{"formula": "C8H20AuClN4O2", "sg": "C2/c", "xc": "r2SCAN+rVV10", "hole mass along an axis tilted 3° from [101] [m_e]": 4.5, "hole effective mass along the b axis [m_e]": 15, "hole mass along an axis tilted 17° from [10−1] [m_e]": 20}
{"formula": "NaNb2WO8", "sg": "P-1", "xc": "r2SCAN+U", "effective mass of electrons [m_e]": 1.00}